Formula  Space group  Case  Theory  Remark  Surface energy [J/m²]  expt.
cubic WLuBa₂O₆(110) surface  Fm3̄m  5.9 Å slab  DFT (r2SCAN)  -  1.26  -
monoclinic Zr₂N₂O(100) surface  C2/m  9.5 Å slab  r2SCAN+D3(BJ)-ATM  -  1.29  -
orthorhombic SnAu₃In(100) surface  Pmmn  5.5 Å slab  DFT (r2SCAN)  -  0.64  -
tetragonal AuCuRb₂Cl₆(100) surface  I4/mmm  14.0 Å slab  r2SCAN+D3(BJ)  -  0.26  -
tetragonal NiPdSrSb₂(100) surface  P4/nmm  4.5 Å slab  DFT (r2SCAN)  -  0.68  -
tetragonal Au₄LaBa(100) surface  I4̄m2  4.2 Å slab  hybrid DFT (HSE06)  doubtful: it includes the strain energy of another functional's geometry  0.70  -
body-centered cubic V(111) surface  -  7.7 Å slab  r2SCAN-L  doubtful: it includes the strain energy of another functional's geometry  2.83  V (bcc, Im-3m): mean surface energy = 2.5 J/m²
tetragonal Al₃ZnNi₄(110) surface  P4/mmm  8.1 Å slab  AM05  doubtful: it includes the strain energy of another functional's geometry  2.07  -
rhombohedral BiSc₂S(112̄0) surface  R3̄m  3.8 Å slab  DFT-PBEsol  -  0.85  -
MoRu7  P-6m2  (11-20) surface, 4.1 Å film  PET-MAD-S 1.6 (machine-learned potential)  -  3.19  -
trigonal Sn₂NiAuPd(112̄0) surface  P3m1  4.4 Å slab  MACE-MPA-0 (machine-learned potential)  -  0.70  -
trigonal Cd₂KRbAs₂(112̄0) surface  P3̄m1  11.3 Å slab  r2SCAN+SOC  doubtful: it includes the strain energy of another functional's geometry  0.47  -
LaZnSi  I-4m2  (100) surface, 8.5 Å film  r2SCAN+SOC  doubtful: it includes the strain energy of another functional's geometry  1.32  -
tetragonal AgRbC₂(110) surface  P4/mmm  9.5 Å slab  DFT (r2SCAN)  -  0.16  -
trigonal IrKS₂(112̄0) surface  P3̄m1  11.0 Å slab  DFT (r2SCAN)  -  0.91  -
tetragonal ZrSc₃(110) surface  P4/mmm  4.5 Å slab  DFT-PBEsol  -  1.25  -
monoclinic NiRh₃B₂(100) surface  C2/m  10.9 Å slab  N12  doubtful: it includes the strain energy of another functional's geometry  2.46  -
tetragonal Zr₃MgN₄(100) surface  I4/mmm  9.0 Å slab  MACE-MPA-0 (machine-learned potential)  -  1.34  -
tetragonal HgAg₂I₄(101) surface  I4̄2m  17.0 Å slab  DFT (r2SCAN)  -  0.11  -
NaFeGe2O6  C2/c  (001) surface, 5.3 Å film  DFT-PBEsol  not the ground state  1.04  -
monoclinic HgK₂Te₂(010) surface  C2/m  3.5 Å slab  r2SCAN+D3(BJ)-ATM  -  0.20  -
tetragonal Zn₅Au₂Ir(100) surface  I4/mmm  4.0 Å slab  hybrid DFT (HSE06)  doubtful: it includes the strain energy of another functional's geometry  0.91  -
tetragonal InPd₂Hf(110) surface  P4/mmm  9.5 Å slab  PET-MAD-S 1.6 (machine-learned potential)  -  1.24  -
Ni2CuIn  I-4m2  (100) surface, 5.6 Å film  DFT (r2SCAN)  -  1.68  -